Simulation summary

With ωB97M-V//r2SCAN+rVV10, we obtain for the reaction SnCl4 → SnCl3* + Cl* on a-HfO2 (6.7 OH/nm²) (supercell area of 1.19 nm²) (remark: not checked against measurements; one patch of a glass that a learned potential made) an energy change of reaction from isolated reactants to adsorbed products of -1.78 eV. Calculations on a Fe atom occupying a Si lattice site in 3C-SiC (energetically preferred configuration in each charge state) with HSE06 hybrid DFT (remark: the spin is unsure; not checked against measurements) yield a (0/+1) donor level above the valence band of 0.59 eV, a ∂(ε(+1/0) − E_VBM)/∂P of 19 meV/GPa and a pressure dependence of the (+1/0) level depth below E_C, d(E_C − E_T)/dP of -21 meV/GPa. With r2SCAN+rVV10, we obtain for the reaction Si-N + H2O → Si-OH + H-N of one molecule with one Si-N bond in silicon-rich amorphous SiN:H containing 13 at.% hydrogen (modeled as Si52N56H16) (attack at Si bearing 1 H and 3 N, one 1.75 Å bond chosen as representative, leaving N attached to 3 Si with its other bonds 108° and 125° from it) (remark: not checked against measurements; the glass is a bond-switching model; other bonds change too) an E(pre-reaction complex) − E(empty glass) − E(free molecule) of -0.62 eV. With transition-state theory on r2SCAN+rVV10, we obtain for Mo(C6H6)2 adsorbed on a full inhibitor layer of aniline (bound by aniline → C6H6N* + ½ H2; 2.6 per nm²), less one molecule per cell, on pristine Mo(110) (supercell area of 1.54 nm²) (remark: not checked against measurements; a structure isn't fully relaxed; with estimated vibrations) an Arrhenius E_des for intact molecular desorption at 250 °C of 1.79 eV, a log10 of the prefactor of molecular desorption in s⁻¹ at 250 °C of 17.8, a log10 of the molecular desorption rate constant in s⁻¹ at 150 °C of -3.6, a log10 of the molecular desorption rate constant in s⁻¹ at 250 °C of 0.5 and a log10 of the molecular desorption rate constant in s⁻¹ at 350 °C of 3.2. Calculations on the etch step (*Si)3SiH + H2O(g) + NH3(g) → (*Si)3Si(OH) + H2(g) + NH3(g) (H2O replacing H, with NH3 as the proton's relay) on Si(111), with one H on each top Si atom (1.15 nm² cell) with r2SCAN+rVV10 yield a ΔZPE for co-adsorbing both reactant molecules prior to reaction of 0.15 eV and a zero-point energy correction to the reaction energy, from separated reactants to separated products of -0.14 eV. Calculations on Sr-doped m-Hf0.5Zr0.5O2 (P21/c), 6.25 cat% Sr, with 3.12% compensating O vacancies (in-plane lattice fixed to the polar phase's (001) plane at -2% biaxial strain, most stable orientation of this phase, one Hf15Zr15Sr2O62 special quasirandom structure) with r2SCAN+rVV10 yield an effective coordination number (ECN) of Sr of 5.3, a d_mean(Sr), bond length of 2.403 Å, an effective coordination number (ECN) of Hf of 6.5, a d_mean(Hf), bond length of 2.105 Å, an effective coordination number (ECN) of Zr of 6.4 and a d_mean(Zr), bond length of 2.117 Å. Calculations on polar Pca2₁ HfO2 with cation-site fractions of 12.5% Lu and 12.5% Nb (zero stress, one Hf24Lu4Nb4O64 special quasirandom structure (SQS)) with r2SCAN meta-GGA (remark: not checked against measurements) yield an average high-frequency dielectric constant ε_∞ of 4.88. Calculations on a C atom (in a molecule with no bond to the surface; bonded to H and 2 O) of intact adsorbed HCOOH on α-cristobalite SiO2(101) with 2.4 OSiMe3 and 2.4 OH per nm² (coverage 0.61 per nm²) with r2SCAN on r2SCAN+rVV10 geometries (remark: one of several forms of this termination; at best metastable, as a reacted form is lower) yield a Bader effective charge of carbon in the ground state of 1.65 e. Calculations on the aqueous cleavage of the Si-O bond of Si(OH)-O at a corner of the cube Si8O12, whose other corners bear H (a cluster model of SiO2) by F⁻ (3 further explicit waters, etchant at 1 mol/L, associative path) with ωB97M-V/SMD//B3LYP-D4 (remark: this method missed its lab check) yield a free energy of the pre-reaction complex with respect to the isolated reactants at 25 °C of -10.6 kJ mol⁻¹, a ΔG_TS1 relative to the sum of the isolated reactants (Si–F bond making, T = 25 °C) of 111.5 kJ mol⁻¹, a ΔG_IM relative to the sum of the isolated reactants (adduct intermediate, T = 25 °C) of -6.5 kJ mol⁻¹, a free energy of the second transition state (Si–O bond breaking) relative to the isolated reactants at 25 °C of 61.2 kJ mol⁻¹ and a Gibbs energy ΔG of the post-reactive complex relative to the reactants at infinite separation (25 °C) of 23.4 kJ mol⁻¹. Calculations on the surface reaction SiF2I2* → SiF2I* + I* on the Si-terminated PtSi(011) surface (axes b < a < c) with RPBE//rev-vdW-DF2 (remark: the barrier may be too low, as DFT didn't follow the whole path; the reactant is unbound in this method, so this means little) yield an E_TS − E_IS, with the adsorbed reactant as initial state of 0.27 eV. With rev-vdW-DF2, we obtain for Pd atom occupying the N lattice site of a freestanding h-BN single layer (remark: a lower bound, as the guest's own compounds aren't counted; not checked against measurements) a formation energy of the neutral defect under B-rich conditions, with μ_Pd referenced to fcc Pd of 4.37 eV and a formation energy of the neutral defect under N-rich conditions, with μ_Pd referenced to fcc Pd of 6.92 eV. With r2SCAN + SOC + Boltzmann transport with a constant mean free path, we obtain for Y3Pd2Si3 [Cmcm] (r2SCAN structure, axes a < b < c) (remark: the same calculation in r2SCAN missed its lab check; so anisotropic that a polycrystal's value can lie far from the mean) a 295 K Hall concentration (unsigned, from the mean Hall coefficient) of 1.61 ×10²² cm⁻³ and a Hall mobility per nm of mean free path at 295 K of 1.18 cm² V⁻¹ s⁻¹. Calculations on wurtzite ZnO with Y on 8.33% of the cation sites and compensating vacancies on 4.17% of the cation sites (stress-free, one quasi-random Zn42Y4O48 cell) with DFT-LDA (remark: not checked against measurements) yield a stiffened longitudinal acoustic velocity along c of 5.96 km/s. Calculations on the gas-phase dissociative electron attachment e⁻ + ReO3Me → ReO2Me + O⁻ with ωB97M-V//ωB97X-D3(BJ) (remark: not checked against measurements) yield a thermochemical threshold E_th(0 K) of 4.88 eV. With r2SCAN meta-GGA, we obtain for Na at an interstitial site in diamond (C) (remark: this charge state isn't settled) a shortest Na–C separation, defect charge -1 of 1.73 Å. Calculations on the reaction TiI4* + SiI3* → TiI3* + SiI4* on Si-terminated C49-TiSi2(021) (axes a < c < b) with harmonic transition-state theory on RPBE//rev-vdW-DF2 (remark: close to its periodic image, so may depend on the cell's size; further bonds break past the saddle) yield a log10(k_rev/s⁻¹) at 300 °C, per site at unit coverages of 9.1. With r2SCAN meta-GGA, we obtain for InGaZnO4 (R3m) with Sc on 25% of the Zn sites (3.1×10²¹ cm⁻³) (crystal with Ga and Zn in separate layers, periodic array of neutral dopants, at the undoped r2SCAN lattice, site symmetry 3m) (remark: not checked against measurements) an average distance from Sc to its nearest neighbors of 2.002 Å, a minimum nearest-neighbour distance of Sc of 2.000 Å, a largest distance from Sc to a nearest neighbor of 2.009 Å, a Sc offset from the regular lattice position of 0.07 Å and an average distance from the original host atom to its nearest neighbors before substitution of 1.987 Å. Calculations on an O atom (neighbours Ga at 1.85 Å (which has 4 O), Zn at 1.97 Å (5 O), Zn at 1.99 Å (4 O), Zn at 2.19 Å (5 O); 2.39 Å from the defect) at interstitial H (charge 0; as H on metal; nearest metals Zn at 1.8 Å, Zn at 2.4 Å, Ga at 2.7 Å, Ga at 2.8 Å and In at 3.3 Å) in amorphous indium gallium zinc oxide with an atomic ratio of In:Ga:Zn = 1:3:6 with LAK on r2SCAN geometries (remark: a learned potential made the glass; the structure isn't a minimum in HSE06; this form is never the stable one in HSE06) yield an isotropic ¹⁷O hyperfine constant a_iso of -56.2 MHz, a smallest-magnitude principal component of the oxygen-17 hyperfine interaction of -38.0 MHz, an intermediate-magnitude ¹⁷O A-tensor principal component of -38.5 MHz and a principal ¹⁷O HFCC (largest in magnitude) of -92.1 MHz. Calculations on NiSi (MnP-type), (101) twin boundary, Al on Si site (replacing Si at the most compressed boundary site, coverage of one solute atom per 1.01 nm²) with r2SCAN meta-GGA (remark: not checked against measurements) yield a segregation energy relative to a substitutional site in bulk NiSi (negative = favorable segregation) of 0.34 eV. Calculations on an Y atom occupying a Zn lattice site in rhombohedral ZnInGaO4 [R3m] (ordered cell, q = +1, no phonon-electron scattering, n_def = 1e20 cm⁻³, isotropic average) with r2SCAN + T-matrix and Boltzmann transport (remark: this method missed its lab check on dopants that give free carriers; the defect's scattering is probably a little low; the real, disordered material conducts heat much less well) yield a lattice thermal conductivity κ_L at 300 K including only the force-constant perturbation of the defect of 21.1 W/(m K). Calculations on the abstraction YCl3(g) + SiH3(g) → YCl2(g) + SiH3Cl(g) with r2SCAN-D4 on a saddle from the learned potential OrbMol-v2 (remark: not checked against measurements; DFT didn't confirm this saddle) yield a ΔE_el(TS) vs. isolated reactants for the S = 1/2 path of -7.3 kJ mol⁻¹. With PBEsol with a finer k-mesh on r2SCAN+rVV10 geometries, we obtain for a wurtzite-phase AlN(0001) capacitor with NbO2-terminated SrNbO3(001) top and bottom electrodes shorted together (8-cation-layer film, SrNbO3 (cubic perovskite) strained to the film lattice, abrupt monodomain model) (remark: the same calculation in HSE06 missed its lab check; the electrode is strained by up to 5.7%; an electrode reconstructed) an n-type Schottky barrier with polarisation pointing away from the interface of 2.13 eV, an electron SBH at the interface on the head side of the polarization vector of 1.76 eV, a hole Schottky barrier height with polarization pointing away from the interface of 2.08 eV and a hole barrier height for polarization directed toward the interface of 2.45 eV. Calculations on a surface Ru atom (bonded to H and 9 Ru, and to C of the adsorbate; 1.2 Å below the adsorbate-free surface's top heavy atom) beside intact adsorbed Pt(MeCp)Me3 on Ru(0001), with a quarter layer of O in hcp hollows (2×2) (coverage 0.99 per nm²) with r2SCAN on r2SCAN+rVV10 geometries (remark: partly dissociated, with a bond stretched by over 18%) yield a Bader effective charge of ruthenium in the ground state of 0.07 e and a Bader charge on Ru in the core-hole state, including the charge of the hole of -0.22 e. Calculations on the band of the symmetric P-H stretch of PH2 bonded to Ge (one mode per cell) at the reacting site after the step PH3(g) → PH2* + H* (at two bonded surface atoms (bare Ge and bare Ge)) on otherwise H-terminated Ge(110) (simulation cell of 1.4 nm²) with DFT (PBEsol) (remark: the product may have lower forms) yield a harmonic frequency ω of 2260 cm⁻¹. Calculations on Pt/InSe monolayer with one upper-face Se monovacancy (one Pt atom, no substrate) (relaxed adsorption geometry, approach from above) with r2SCAN+rVV10 (remark: this method missed its lab check) yield a h above the central plane of the sheet of 2.75 Å. With transition-state theory on rev-vdW-DF2//r2SCAN+rVV10, we obtain for the reaction SiH4(g) → SiH3* + H* (dissociative adsorption) at the two atoms of one dimer (bare Si and bare Si) on clean Si(001)-(2×1) with a single substitutional Ga in the top layer, at the nearest equivalent site not directly bonded to the reaction site (surface supercell of 2.36 nm²) (remark: r2SCAN+rVV10 missed its lab check on barriers) a log10[k(800 °C)/s⁻¹], starting from the adsorbed state of 10.3 and a log10[k(1000 °C)/s⁻¹], starting from the adsorbed state of 10.6. With r2SCAN+rVV10, we obtain for a wurtzite AlN(0001) capacitor with shorted NiSi2(110) electrodes (t = 8 cation planes, NiSi2 (C1, fluorite) strained to film, abrupt, single-domain) (remark: not checked against measurements) a minor principal strain imposed on the electrode to fit the film (positive in tension) of 0.0 % and a maximum in-plane principal strain applied to the electrode to match the film (positive for tension) of 2.0 %. With r2SCAN+rVV10//rev-vdW-DF2, we obtain for the reaction Rh(acac)(CO)2(g) + 3 (CH3)2NNH2(g) → Rh(s) + 3 CH3NCH2(g) + 3 HCN(g) + 4 CO(g) + 13/2 H2(g) (acac: acetylacetonate) (remark: this method missed its lab check, putting depositions too far uphill) an electronic energy of reaction of 11.28 eV, a Gibbs free energy of reaction at 200 °C and 1 bar partial pressure of each gas of 0.70 eV, a Gibbs free energy of reaction at 300 °C and 1 bar partial pressure of each gas of -1.09 eV and a Gibbs free energy of reaction at 400 °C and 1 bar partial pressure of each gas of -2.88 eV. Calculations on the product complex for the gas-phase ligand-exchange reaction ZnCl2 + AlH3 → ZnHCl + AlH2Cl (spin multiplicity 1) with ωB97X-D3(BJ) yield a zinc–chlorine distance for the bond that the reaction cleaves of 3.96 Å, a Mayer bond index of the Zn-Cl bond that the reaction cleaves of 0.00, an aluminum–hydrogen distance for the bond that the reaction cleaves of 4.27 Å, a Mayer bond index of the Al-H bond that the reaction cleaves of 0.02, a Zn–H distance (bond formed in the reaction) of 1.53 Å and a Mayer bond order of the Zn–H bond formed in the reaction of 0.97. Calculations on the isolated neutral Ga–W diatomic system (lowest-lying state found, central collision (b = 0), energy in the centre-of-mass frame) with scalar-relativistic CCSD(T) (remark: not checked against measurements; lacks spin-orbit coupling, which matters here; less sure, as one determinant describes the pair poorly) yield a classical turning point at 10 eV of 1.628 Å. With ωB97M-V/SMD//B3LYP-D4, we obtain for the Si(NH2)2F-NHSiH3 + H2O reaction in aqueous solution (Si–N cleavage, silicon nitride cluster model) (in neat water with 2 additional explicit waters, associative route) (remark: this method missed its lab check; in ωB97M-V/SMD it lies below a neighboring minimum, so is no barrier from that side) a relative Gibbs energy of the third transition state (hydrogen transfer, 25 °C, separated reactants = 0) of 30.6 kJ mol⁻¹ and a ΔG(isolated reactants → H-transfer TS4) at 25 °C of 28.4 kJ mol⁻¹. With r2SCAN+rVV10, we obtain for the reaction O-H* + Hf(NMe2)4 → O-Hf(NMe2)3* + HNMe2 (Hf(NMe2)4 = tetrakis(dimethylamido)hafnium) at a full inhibitor layer of 3-hexyne (bound by hexyne + H* → C6H11*; 2.7 per nm²), less one molecule per cell, on a-TiO2 (4.1 OH/nm²) (supercell area of 1.46 nm²) (remark: not checked against measurements; one patch of a glass that a learned potential made) an energy change of reaction from isolated reactants to adsorbed products of -2.57 eV.